Relaxed structures from a DFT study of V on Pd's site at the 1/2⟨110⟩ edge dislocation in Pd (Fm-3m)

They can include metastable forms and reference structures, such as a clean host or a free molecule. Learned potentials proposed many of the starting structures, and made any amorphous part.

The defect in the dipole's cell (Pd743V), relaxed in PBEsol with the first 504 atoms held:
744
Lattice="42.7653 0 0 0.0709 26.8455 2.3746 0 0 9.4982" pbc="T T T"
Pd 19.952 1.072 0.744
Pd 17.099 1.223 0.717
Pd 42.672 1.163 0.729
Pd 2.759 1.301 0.702
Pd 5.615 1.403 0.681
Pd 8.49 1.445 0.675
Pd 11.375 1.429 0.677
Pd 14.242 1.353 0.69
Pd 28.56 7.422 0.691
Pd 31.296 7.415 0.692
Pd 34.032 7.45 0.688
Pd 25.825 7.469 0.686
Pd 36.768 7.527 0.678
Pd 23.094 7.56 0.677
Pd 17.703 7.836 0.699
Pd 2.09 7.926 0.721
Pd 25.638 0.809 0.789
Pd 22.799 0.926 0.769
Pd 39.826 1.018 0.753
Pd 15.075 7.994 0.783
Pd 4.701 8.055 0.832
Pd 12.482 8.064 0.921
Pd 9.889 8.043 1.013
Pd 7.291 8.064 0.969
Pd 1.243 3.424 1.444
Pd 15.761 3.484 1.424
Pd 4.111 3.552 1.403
Pd 7.01 3.616 1.367
Pd 9.948 3.619 1.358
Pd 12.875 3.589 1.381
Pd 29.904 2.946 1.537
Pd 27.099 2.981 1.532
Pd 32.707 2.965 1.535
Pd 35.514 3.035 1.523
Pd 24.288 3.066 1.517
Pd 38.33 3.146 1.502
Pd 21.464 3.19 1.493
Pd 18.623 3.336 1.463
Pd 41.16 3.28 1.475
Pd 27.237 9.691 1.487
Pd 24.538 9.759 1.493
Pd 21.853 9.876 1.502
Pd 19.187 10.027 1.525
Pd 40.721 9.968 1.505
Pd 0.616 10.122 1.538
Pd 16.535 10.191 1.566
Pd 3.267 10.27 1.586
Pd 5.924 10.349 1.65
Pd 13.882 10.313 1.624
Pd 22.004 16.691 1.582
Pd 19.348 16.853 1.617
Pd 16.674 16.993 1.633
Pd 3.171 17.056 1.639
Pd 5.872 17.128 1.643
Pd 11.281 17.143 1.644
Pd 13.982 17.092 1.639
Pd 8.577 17.154 1.645
Pd 11.226 10.348 1.686
Pd 8.577 10.352 1.699
Pd 8.475 5.786 1.98
Pd 11.438 5.781 2
Pd 14.426 5.729 2.107
Pd 5.493 5.775 2.059
Pd 39.642 5.413 2.242
Pd 20.17 5.457 2.229
Pd 42.453 5.544 2.21
Pd 17.334 5.599 2.187
Pd 2.546 5.68 2.16
Pd 25.754 5.236 2.28
Pd 28.529 5.183 2.29
Pd 31.3 5.176 2.292
Pd 34.073 5.216 2.284
Pd 22.97 5.331 2.259
Pd 36.852 5.298 2.267
Pd 23.247 12.076 2.317
Pd 20.579 12.222 2.337
Pd 4.317 26.004 2.342
Pd 12.827 26.043 2.337
Pd 7.152 26.075 2.332
Pd 9.99 26.089 2.332
Pd 17.918 12.384 2.362
Pd 1.894 12.47 2.375
Pd 15.253 12.525 2.39
Pd 4.564 12.58 2.404
Pd 7.238 12.622 2.434
Pd 9.909 12.623 2.443
Pd 12.581 12.602 2.422
Pd 20.831 19.043 2.447
Pd 4.473 19.346 2.444
Pd 15.414 19.299 2.449
Pd 7.209 19.397 2.438
Pd 9.945 19.406 2.438
Pd 12.681 19.374 2.441
Pd 24.215 25.512 2.43
Pd 21.361 25.654 2.402
Pd 18.509 25.806 2.376
Pd 1.48 25.888 2.362
Pd 15.665 25.943 2.352
Pd 18.136 19.185 2.457
Pd 9.933 1.444 3.05
Pd 21.734 7.62 3.048
Pd 38.132 7.58 3.047
Pd 40.849 7.706 3.042
Pd 21.376 0.997 3.132
Pd 18.526 1.148 3.105
Pd 41.248 1.09 3.115
Pd 1.333 1.235 3.09
Pd 15.671 1.293 3.078
Pd 4.186 1.359 3.065
Pd 7.05 1.432 3.051
Pd 12.811 1.399 3.056
Pd 27.192 7.44 3.064
Pd 29.928 7.414 3.066
Pd 32.664 7.428 3.065
Pd 24.458 7.51 3.056
Pd 35.4 7.484 3.058
Pd 0.767 7.849 3.065
Pd 19.036 7.759 3.056
Pd 16.382 7.917 3.107
Pd 3.401 8 3.143
Pd 21.947 14.417 3.14
Pd 27.057 0.769 3.169
Pd 24.219 0.863 3.154
Pd 13.777 8.047 3.224
Pd 19.286 14.579 3.166
Pd 16.62 14.729 3.186
Pd 3.207 14.797 3.197
Pd 13.942 14.833 3.203
Pd 5.89 14.87 3.212
Pd 8.575 14.893 3.223
Pd 11.259 14.882 3.219
Pd 3.027 21.535 3.233
Pd 16.91 21.475 3.249
Pd 5.805 21.612 3.218
Pd 8.577 21.646 3.212
Pd 11.348 21.633 3.215
Pd 14.124 21.575 3.226
Pd 5.997 8.076 3.279
Pd 22.554 21.204 3.323
Pd 19.713 21.346 3.279
Pd 8.589 8.047 3.383
Pd 11.187 8.053 3.356
Pd 8.476 3.621 3.733
Pd 11.417 3.611 3.74
Pd 17.194 3.412 3.819
Pd 42.581 3.352 3.835
Pd 2.674 3.493 3.799
Pd 14.322 3.546 3.776
Pd 5.555 3.595 3.758
Pd 31.305 2.949 3.912
Pd 25.695 3.018 3.901
Pd 28.502 2.957 3.91
Pd 34.11 2.994 3.905
Pd 22.878 3.124 3.88
Pd 36.921 3.086 3.888
Pd 39.743 3.211 3.863
Pd 20.046 3.261 3.853
Pd 25.887 9.719 3.865
Pd 23.193 9.812 3.871
Pd 20.518 9.949 3.886
Pd 42.053 10.044 3.894
Pd 17.86 10.109 3.918
Pd 1.941 10.2 3.935
Pd 4.595 10.321 3.991
Pd 12.553 10.34 4.032
Pd 15.209 10.262 3.968
Pd 20.678 16.774 3.976
Pd 18.014 16.927 4.001
Pd 15.33 17.049 4.011
Pd 4.52 17.098 4.015
Pd 7.224 17.146 4.019
Pd 12.632 17.124 4.016
Pd 9.929 17.153 4.02
Pd 21.264 23.466 4.046
Pd 18.42 23.614 4.015
Pd 1.553 23.69 3.998
Pd 15.594 23.741 3.99
Pd 4.367 23.796 3.978
Pd 12.782 23.831 3.973
Pd 7.174 23.86 3.968
Pd 9.977 23.872 3.967
Pd 9.901 10.349 4.076
Pd 7.252 10.355 4.055
Pd 6.989 5.788 4.382
Pd 9.954 5.783 4.352
Pd 12.933 5.767 4.423
Pd 4.006 5.738 4.491
Pd 15.892 5.67 4.529
Pd 24.363 5.279 4.645
Pd 21.572 5.391 4.62
Pd 38.245 5.352 4.63
Pd 18.758 5.527 4.585
Pd 41.043 5.477 4.601
Pd 1.108 5.613 4.563
Pd 27.142 5.204 4.661
Pd 29.914 5.174 4.666
Pd 32.686 5.19 4.664
Pd 35.461 5.252 4.652
Pd 24.585 12.019 4.683
Pd 21.912 12.145 4.7
Pd 19.249 12.303 4.723
Pd 0.562 12.397 4.736
Pd 42.824 25.82 4.747
Pd 17.086 25.878 4.738
Pd 2.899 25.951 4.726
Pd 5.735 26.046 4.71
Pd 14.246 25.999 4.718
Pd 8.571 26.089 4.706
Pd 11.409 26.073 4.708
Pd 3.228 12.533 4.763
Pd 16.587 12.46 4.75
Pd 5.901 12.609 4.794
Pd 8.574 12.625 4.817
Pd 11.244 12.617 4.81
Pd 13.917 12.572 4.78
Pd 22.162 18.965 4.8
Pd 19.489 19.117 4.83
Pd 16.778 19.246 4.829
Pd 3.105 19.305 4.824
Pd 14.048 19.342 4.819
Pd 5.841 19.377 4.815
Pd 8.577 19.406 4.812
Pd 11.313 19.395 4.813
Pd 22.787 25.58 4.791
Pd 19.934 25.73 4.764
Pd 5.615 1.403 5.43
Pd 8.49 1.445 5.424
Pd 11.375 1.429 5.426
Pd 14.242 1.353 5.44
Pd 28.56 7.422 5.44
Pd 31.296 7.415 5.441
Pd 34.032 7.45 5.437
Pd 25.825 7.469 5.435
Pd 36.768 7.527 5.427
Pd 23.094 7.56 5.426
Pd 39.493 7.641 5.417
Pd 20.381 7.686 5.423
Pd 17.703 7.836 5.448
Pd 42.196 7.776 5.423
Pd 25.638 0.809 5.538
Pd 22.799 0.926 5.518
Pd 39.826 1.018 5.502
Pd 19.952 1.072 5.493
Pd 17.099 1.223 5.466
Pd 42.672 1.163 5.478
Pd 2.759 1.301 5.452
Pd 2.09 7.926 5.47
Pd 15.075 7.994 5.532
Pd 23.279 14.343 5.501
Pd 20.617 14.498 5.528
Pd 4.701 8.055 5.581
Pd 1.869 14.739 5.564
Pd 17.954 14.658 5.551
Pd 4.548 14.841 5.579
Pd 15.282 14.788 5.569
Pd 7.233 14.886 5.593
Pd 9.917 14.891 5.597
Pd 12.601 14.864 5.586
Pd 18.308 21.413 5.638
Pd 15.515 21.529 5.611
Pd 4.417 21.579 5.599
Pd 7.191 21.635 5.588
Pd 9.963 21.645 5.587
Pd 12.735 21.609 5.594
Pd 7.291 8.064 5.718
Pd 12.482 8.064 5.67
Pd 21.126 21.276 5.673
Pd 9.889 8.043 5.763
Pd 7.01 3.616 6.116
Pd 9.948 3.619 6.107
Pd 12.875 3.589 6.13
Pd 21.464 3.19 6.242
Pd 18.623 3.336 6.212
Pd 41.16 3.28 6.225
Pd 1.243 3.424 6.193
Pd 15.761 3.484 6.173
Pd 4.111 3.552 6.153
Pd 27.237 9.691 6.236
Pd 24.538 9.759 6.242
Pd 29.904 2.946 6.286
Pd 27.099 2.981 6.281
Pd 32.707 2.965 6.284
Pd 35.514 3.035 6.272
Pd 24.288 3.066 6.266
Pd 38.33 3.146 6.251
Pd 21.853 9.876 6.251
Pd 19.187 10.027 6.274
Pd 40.721 9.968 6.254
Pd 0.616 10.122 6.287
Pd 16.535 10.191 6.316
Pd 3.267 10.27 6.336
Pd 22.004 16.691 6.331
Pd 5.771 23.834 6.346
Pd 8.575 23.873 6.341
Pd 11.379 23.858 6.343
Pd 5.924 10.349 6.399
Pd 11.226 10.348 6.435
Pd 13.882 10.313 6.373
Pd 8.577 10.352 6.448
Pd 19.348 16.853 6.366
Pd 16.674 16.993 6.382
Pd 3.171 17.056 6.388
Pd 5.872 17.128 6.392
Pd 11.281 17.143 6.393
Pd 13.982 17.092 6.388
Pd 8.577 17.154 6.395
Pd 22.693 23.391 6.439
Pd 19.839 23.541 6.404
Pd 2.961 23.748 6.362
Pd 17.005 23.681 6.376
Pd 14.187 23.792 6.355
Pd 8.475 5.786 6.729
Pd 11.438 5.781 6.749
Pd 5.493 5.775 6.808
Pd 17.334 5.599 6.937
Pd 2.546 5.68 6.909
Pd 14.426 5.729 6.856
Pd 25.754 5.236 7.029
Pd 28.529 5.183 7.039
Pd 31.3 5.176 7.041
Pd 34.073 5.216 7.034
Pd 22.97 5.331 7.008
Pd 36.852 5.298 7.016
Pd 39.642 5.413 6.991
Pd 20.17 5.457 6.978
Pd 42.453 5.544 6.959
Pd 23.247 12.076 7.066
Pd 20.579 12.222 7.086
Pd 17.918 12.384 7.111
Pd 1.894 12.47 7.124
Pd 15.253 12.525 7.139
Pd 18.509 25.806 7.125
Pd 1.48 25.888 7.111
Pd 15.665 25.943 7.102
Pd 4.317 26.004 7.091
Pd 12.827 26.043 7.086
Pd 7.152 26.075 7.082
Pd 9.99 26.089 7.081
Pd 4.564 12.58 7.153
Pd 7.238 12.622 7.183
Pd 9.909 12.623 7.192
Pd 12.581 12.602 7.171
Pd 20.831 19.043 7.196
Pd 18.136 19.185 7.206
Pd 4.473 19.346 7.193
Pd 15.414 19.299 7.198
Pd 7.209 19.397 7.187
Pd 9.945 19.406 7.187
Pd 12.681 19.374 7.19
Pd 24.215 25.512 7.179
Pd 21.361 25.654 7.152
Pd 1.333 1.235 7.839
Pd 15.671 1.293 7.827
Pd 4.186 1.359 7.814
Pd 7.05 1.432 7.799
Pd 9.933 1.444 7.799
Pd 12.811 1.399 7.805
Pd 27.192 7.44 7.813
Pd 29.928 7.414 7.815
Pd 32.664 7.428 7.814
Pd 24.458 7.51 7.805
Pd 35.4 7.484 7.807
Pd 21.734 7.62 7.797
Pd 38.132 7.58 7.796
Pd 40.849 7.706 7.791
Pd 0.767 7.849 7.814
Pd 19.036 7.759 7.804
Pd 27.057 0.769 7.918
Pd 24.219 0.863 7.903
Pd 21.376 0.997 7.88
Pd 18.526 1.148 7.854
Pd 41.248 1.09 7.864
Pd 16.382 7.917 7.856
Pd 3.401 8 7.892
Pd 21.947 14.417 7.889
Pd 19.286 14.579 7.915
Pd 16.62 14.729 7.935
Pd 3.207 14.797 7.946
Pd 13.777 8.047 7.973
Pd 5.997 8.076 8.028
Pd 13.942 14.833 7.953
Pd 5.89 14.87 7.961
Pd 8.575 14.893 7.972
Pd 11.259 14.883 7.968
Pd 19.713 21.346 8.029
Pd 3.027 21.535 7.982
Pd 16.91 21.475 7.998
Pd 5.805 21.612 7.967
Pd 8.577 21.646 7.961
Pd 11.348 21.633 7.964
Pd 14.124 21.575 7.975
Pd 8.589 8.047 8.132
Pd 11.187 8.053 8.105
Pd 22.554 21.204 8.073
Pd 2.674 3.493 8.548
Pd 14.322 3.546 8.525
Pd 5.555 3.595 8.507
Pd 8.476 3.621 8.482
Pd 11.417 3.611 8.489
Pd 22.878 3.124 8.629
Pd 36.921 3.086 8.637
Pd 39.743 3.211 8.612
Pd 20.046 3.261 8.602
Pd 17.194 3.412 8.568
Pd 42.581 3.352 8.584
Pd 25.887 9.719 8.614
Pd 23.193 9.812 8.62
Pd 20.518 9.949 8.635
Pd 42.053 10.044 8.642
Pd 31.305 2.949 8.66
Pd 25.695 3.018 8.65
Pd 28.502 2.957 8.659
Pd 34.11 2.994 8.654
Pd 17.86 10.109 8.667
Pd 1.941 10.2 8.684
Pd 4.595 10.321 8.74
Pd 15.209 10.262 8.717
Pd 20.678 16.774 8.725
Pd 18.014 16.927 8.75
Pd 1.553 23.69 8.748
Pd 15.594 23.741 8.739
Pd 4.367 23.796 8.727
Pd 12.782 23.831 8.722
Pd 7.174 23.86 8.717
Pd 9.977 23.872 8.716
Pd 9.901 10.349 8.825
Pd 12.553 10.34 8.781
Pd 7.252 10.355 8.804
Pd 15.33 17.049 8.76
Pd 4.52 17.098 8.764
Pd 7.224 17.146 8.768
Pd 12.632 17.124 8.765
Pd 9.929 17.153 8.769
Pd 21.264 23.466 8.795
Pd 18.42 23.614 8.764
Pd 6.989 5.788 9.131
Pd 9.954 5.783 9.101
Pd 4.006 5.738 9.24
Pd 12.933 5.767 9.172
Pd 18.758 5.527 9.334
Pd 1.108 5.613 9.312
Pd 15.892 5.67 9.278
Pd 27.142 5.204 9.41
Pd 29.914 5.174 9.415
Pd 32.686 5.19 9.413
Pd 24.363 5.279 9.394
Pd 35.461 5.252 9.401
Pd 21.572 5.391 9.368
Pd 38.245 5.352 9.379
Pd 41.043 5.477 9.35
Pd 24.585 12.02 9.431
Pd 21.912 12.145 9.449
Pd 19.249 12.303 9.472
Pd 0.562 12.397 9.485
Pd 3.228 12.533 9.512
Pd 16.587 12.46 9.499
Pd 5.901 12.609 9.543
Pd 13.917 12.572 9.529
Pd 22.162 18.965 9.549
Pd 22.787 25.58 9.54
Pd 19.934 25.73 9.513
Pd 42.824 25.82 9.496
Pd 17.086 25.878 9.487
Pd 2.899 25.951 9.474
Pd 5.735 26.046 9.459
Pd 14.246 25.999 9.467
Pd 8.571 26.089 9.455
Pd 11.409 26.073 9.457
Pd 8.574 12.625 9.566
Pd 11.244 12.617 9.559
Pd 19.489 19.117 9.579
Pd 16.778 19.246 9.578
Pd 3.105 19.305 9.573
Pd 14.048 19.342 9.568
Pd 5.841 19.377 9.564
Pd 8.577 19.406 9.561
Pd 11.313 19.395 9.562
Pd 39.493 7.641 10.166
Pd 20.381 7.686 10.172
Pd 42.196 7.776 10.172
Pd 23.279 14.343 10.25
Pd 20.617 14.498 10.277
Pd 1.869 14.739 10.313
Pd 17.954 14.658 10.3
Pd 4.548 14.841 10.328
Pd 15.282 14.788 10.318
Pd 7.233 14.886 10.342
Pd 9.917 14.891 10.346
Pd 12.601 14.864 10.335
Pd 4.417 21.579 10.348
Pd 7.191 21.635 10.337
Pd 9.963 21.645 10.336
Pd 12.735 21.609 10.343
Pd 21.126 21.276 10.422
Pd 18.308 21.413 10.386
Pd 15.515 21.529 10.36
Pd 2.961 23.748 11.111
Pd 17.005 23.681 11.125
Pd 5.771 23.834 11.095
Pd 14.187 23.792 11.104
Pd 8.575 23.873 11.09
Pd 11.379 23.858 11.092
Pd 22.693 23.391 11.188
Pd 19.839 23.541 11.153
Pd 28.479 0.741 0.796
Pd 31.318 0.729 0.797
Pd 34.149 0.777 0.791
Pd 36.983 0.882 0.773
Pd 29.942 9.666 1.485
Pd 32.647 9.682 1.487
Pd 35.349 9.737 1.49
Pd 38.043 9.834 1.493
Pd 24.656 16.544 1.532
Pd 27.315 16.477 1.47
Pd 32.621 16.51 1.468
Pd 35.249 16.569 1.532
Pd 37.91 16.655 1.584
Pd 40.571 16.799 1.619
Pd 0.48 16.939 1.635
Pd 28.689 18.765 2.146
Pd 31.345 18.793 2.129
V 33.866 18.657 2.248
Pd 28.609 11.935 2.284
Pd 31.293 11.934 2.283
Pd 25.925 11.978 2.299
Pd 33.978 11.97 2.294
Pd 36.66 12.046 2.309
Pd 39.332 12.169 2.325
Pd 41.996 12.321 2.348
Pd 26.083 18.766 2.27
Pd 23.48 18.884 2.389
Pd 36.37 18.873 2.384
Pd 39.077 18.991 2.447
Pd 27.082 25.411 2.449
Pd 35.696 25.464 2.431
Pd 38.556 25.607 2.407
Pd 41.403 25.748 2.384
Pd 41.787 19.129 2.462
Pd 1.74 19.252 2.455
Pd 29.966 25.369 2.451
Pd 32.843 25.377 2.452
Pd 38.403 0.947 3.137
Pd 27.285 14.213 3.08
Pd 29.955 14.199 3.061
Pd 32.625 14.216 3.072
Pd 24.613 14.282 3.111
Pd 35.299 14.268 3.103
Pd 37.971 14.371 3.134
Pd 29.898 0.728 3.172
Pd 32.735 0.747 3.17
Pd 35.566 0.825 3.157
Pd 40.633 14.521 3.161
Pd 0.532 14.671 3.182
Pd 37.356 21.158 3.326
Pd 40.2 21.29 3.283
Pd 0.24 21.421 3.257
Pd 34.379 20.921 3.389
Pd 25.474 21.081 3.413
Pd 28.463 21.038 3.515
Pd 31.406 21.048 3.531
Pd 28.633 16.472 3.818
Pd 31.275 16.477 3.813
Pd 33.928 16.513 3.839
Pd 28.59 9.674 3.859
Pd 31.295 9.67 3.859
Pd 33.999 9.703 3.861
Pd 36.698 9.779 3.864
Pd 39.385 9.898 3.871
Pd 25.98 16.498 3.876
Pd 23.328 16.611 3.934
Pd 36.598 16.565 3.926
Pd 39.248 16.719 3.976
Pd 41.909 16.87 4.004
Pd 1.824 17.002 4.013
Pd 38.646 23.414 4.049
Pd 41.491 23.556 4.022
Pd 27.02 23.224 4.128
Pd 29.95 23.206 4.15
Pd 32.906 23.181 4.13
Pd 35.766 23.248 4.072
Pd 24.129 23.321 4.086
Pd 29.979 18.781 4.485
Pd 32.592 18.78 4.482
Pd 27.381 18.757 4.571
Pd 29.951 11.93 4.656
Pd 32.636 11.942 4.661
Pd 27.267 11.951 4.665
Pd 35.32 11.993 4.675
Pd 37.999 12.097 4.69
Pd 40.665 12.244 4.711
Pd 35.152 18.739 4.693
Pd 24.786 18.812 4.711
Pd 37.762 18.913 4.788
Pd 40.432 19.061 4.831
Pd 0.377 19.194 4.835
Pd 28.518 25.387 4.828
Pd 31.41 25.371 4.827
Pd 34.277 25.414 4.817
Pd 25.646 25.455 4.816
Pd 37.123 25.529 4.789
Pd 39.978 25.674 4.769
Pd 28.62 14.2 5.442
Pd 31.291 14.198 5.437
Pd 28.478 0.74 5.546
Pd 31.317 0.729 5.547
Pd 34.15 0.781 5.542
Pd 36.985 0.885 5.523
Pd 25.948 14.239 5.471
Pd 33.964 14.219 5.46
Pd 36.638 14.298 5.494
Pd 39.301 14.444 5.524
Pd 41.964 14.598 5.548
Pd 41.603 21.357 5.644
Pd 1.634 21.481 5.619
Pd 24.002 21.135 5.735
Pd 35.887 21.073 5.727
Pd 38.781 21.221 5.674
Pd 26.972 21.047 5.848
Pd 29.946 21.034 5.915
Pd 32.905 21.025 5.875
Pd 29.942 9.665 6.232
Pd 32.647 9.677 6.234
Pd 35.35 9.731 6.237
Pd 38.044 9.832 6.241
Pd 27.309 16.476 6.219
Pd 29.958 16.469 6.179
Pd 32.61 16.472 6.192
Pd 24.655 16.544 6.282
Pd 35.267 16.5 6.267
Pd 37.916 16.641 6.329
Pd 40.572 16.798 6.368
Pd 0.479 16.94 6.385
Pd 37.206 23.336 6.429
Pd 40.067 23.484 6.408
Pd 0.14 23.625 6.384
Pd 28.48 23.206 6.518
Pd 31.429 23.193 6.521
Pd 34.344 23.224 6.485
Pd 25.57 23.262 6.484
Pd 28.673 18.766 6.893
Pd 31.271 18.763 6.865
Pd 28.608 11.932 7.033
Pd 31.294 11.925 7.031
Pd 25.925 11.978 7.048
Pd 33.979 11.952 7.045
Pd 33.857 18.74 6.996
Pd 26.083 18.766 7.019
Pd 36.66 12.036 7.059
Pd 39.332 12.168 7.074
Pd 41.996 12.322 7.098
Pd 36.448 18.833 7.142
Pd 23.48 18.884 7.139
Pd 41.401 25.747 7.132
Pd 39.088 18.991 7.198
Pd 41.78 19.13 7.213
Pd 1.738 19.253 7.205
Pd 27.079 25.412 7.199
Pd 29.964 25.37 7.202
Pd 32.845 25.388 7.2
Pd 35.702 25.473 7.18
Pd 38.55 25.601 7.152
Pd 27.286 14.212 7.83
Pd 29.956 14.189 7.81
Pd 32.629 14.197 7.819
Pd 29.899 0.726 7.92
Pd 32.733 0.745 7.92
Pd 35.565 0.826 7.908
Pd 38.405 0.95 7.887
Pd 24.613 14.283 7.861
Pd 35.302 14.25 7.855
Pd 37.967 14.371 7.886
Pd 40.629 14.523 7.912
Pd 0.531 14.672 7.932
Pd 40.198 21.292 8.033
Pd 0.239 21.422 8.005
Pd 37.355 21.157 8.068
Pd 34.433 21.045 8.167
Pd 25.475 21.08 8.162
Pd 28.467 21.033 8.267
Pd 31.443 21.012 8.285
Pd 28.589 9.672 8.608
Pd 31.295 9.666 8.609
Pd 33.999 9.701 8.613
Pd 36.698 9.777 8.614
Pd 39.385 9.897 8.62
Pd 25.984 16.499 8.626
Pd 28.639 16.468 8.569
Pd 31.286 16.453 8.553
Pd 33.941 16.475 8.604
Pd 23.33 16.611 8.683
Pd 36.586 16.579 8.683
Pd 39.236 16.725 8.729
Pd 41.903 16.872 8.754
Pd 1.822 17.002 8.761
Pd 24.129 23.32 8.836
Pd 35.785 23.287 8.834
Pd 38.644 23.416 8.794
Pd 41.49 23.557 8.77
Pd 27.022 23.222 8.878
Pd 29.959 23.19 8.893
Pd 32.897 23.184 8.886
Pd 29.974 18.766 9.249
Pd 32.566 18.712 9.304
Pd 27.379 18.755 9.328
Pd 27.267 11.95 9.414
Pd 29.95 11.922 9.404
Pd 32.636 11.942 9.412
Pd 35.32 11.998 9.428
Pd 37.999 12.097 9.439
Pd 40.665 12.244 9.46
Pd 24.785 18.812 9.461
Pd 35.115 18.802 9.509
Pd 37.129 25.539 9.543
Pd 39.978 25.675 9.517
Pd 37.751 18.924 9.556
Pd 40.427 19.065 9.588
Pd 0.375 19.194 9.584
Pd 28.521 25.382 9.575
Pd 31.408 25.364 9.577
Pd 34.272 25.418 9.569
Pd 25.647 25.454 9.566
Pd 25.95 14.239 10.219
Pd 28.624 14.199 10.191
Pd 31.293 14.198 10.187
Pd 33.964 14.238 10.214
Pd 36.634 14.316 10.246
Pd 39.298 14.447 10.273
Pd 41.963 14.598 10.296
Pd 38.787 21.23 10.425
Pd 41.607 21.358 10.393
Pd 1.635 21.481 10.367
Pd 24.001 21.135 10.484
Pd 35.923 21.128 10.478
Pd 32.954 20.935 10.634
Pd 26.971 21.048 10.597
Pd 29.944 21.029 10.653
Pd 29.969 16.475 10.932
Pd 0.141 23.625 11.133
Pd 34.33 23.201 11.237
Pd 25.571 23.262 11.232
Pd 37.224 23.355 11.192
Pd 40.074 23.488 11.158
Pd 28.488 23.204 11.265
Pd 31.441 23.173 11.262
